| Formula | Method | Result |
|---|---|---|
| SiOH surface species on a Mo3Si(110) slab with silicon termination | rev-vdW-DF2 | shortest Si-Mo distance (adsorbate Si, surface Mo) 2.48 Å; nearest-neighbor distance from adsorbate Si to surface Si 2.50 Å; intra-adsorbate O–H bond length 0.97 Å; intra-adsorbate O–Si bond length 1.65 Å |
| Mo(110) with adsorbed SiHN(CH3)2 | rev-vdW-DF2 | shortest Si-Mo distance (adsorbate Si, surface Mo) 2.46 Å; shortest H-Mo distance (adsorbate H, surface Mo) 1.84 Å; maximum C–N bond distance in the adsorbate 1.46 Å; intra-adsorbate N–Si bond length 1.72 Å; intra-adsorbate Si–H bond length 1.70 Å |